{"compound": "cubic Cu2PdPt(110) surface", "space_group": "Fm-3m", "system": "6.3-Å-thick slab", "method": "r²SCAN", "surface energy [J/m2]": 1.72}
{"compound": "Mg4Ag3Sn", "space_group": "R-3m", "system": "(11-20) surface, 4.7 Å film", "method": "HSE", "remark": "doubtful: it includes the strain energy of another functional's geometry", "surface energy [J/m2]": 0.68}
{"compound": "KLiTlSb", "space_group": "R3m", "system": "(11-20) surface, 7.1 Å film", "method": "r²SCAN", "surface energy [J/m2]": 0.37}
{"compound": "HfS", "space_group": "I41md", "system": "(110) surface, 3.6 Å film", "method": "PET-OMat-S (machine-learned potential)", "surface energy [J/m2]": 1.41}